| Crystal | Space group | Case | Theory | Result | measured |
|---|---|---|---|---|---|
| rhombohedral BiS2Tl | R-3m, no. 166 | - | r2SCAN | melting point 995.8 K | melting point = 740 °C |
| hexagonal AgLi2P | P6_3/mmc, no. 194 | under 3 GPa | r2SCAN | lattice constant a 4.276 Å; lattice constant c 7.439 Å; density 4.307 g/cm³; mean distance to the nearest neighbour 2.468 Å; shortest distance from Ag to its first shell of neighbours 2.469 Å; longest distance from Ag to its first shell of neighbours 2.768 Å | - |